Computed values

CuAu-ordered GaAlN$_{2}$, +2.4% biaxial strain in the (001) plane, other dimensions held / LAK / direction-averaged hole mass m$_{h}$ (harmonic mean): 0.555 m₀ / strain energy: 14.95 meV/atom / average of the two in-plane principal stresses (tension taken as positive): 9.685 GPa
C15 ScAl2 (Fd-3m) / PET-OMAD-S (machine-learned potential) / atomic volume: 18 Å³/atom
WHfN$_{2}$ (P$\bar{6}$m2, hexagonal), on the lattice of WMoN2 / PBEsol / ⟨d$_{NN}$⟩: 2.140 angstrom / average Hf-site bond length (6 nearest neighbors): 2.250 angstrom
NbMoCSi (P3m1, trigonal) / PBEsol / density ρ: 7.339 g cm⁻³ / ⟨d$_{NN}$⟩: 2.291 angstrom / unit cell dimension a: 2.974 angstrom / c lattice constant: 6.763 angstrom / average Nb-site bond length (3 nearest neighbors): 2.257 angstrom